B4C (Cm), (11-1) surface | r2SCAN+rVV10 (remark: may be polar) | surface energy 3.76 J/m²
AgCd2AlS4 (I-42m) | PBEsol | energy of formation -0.69 eV per atom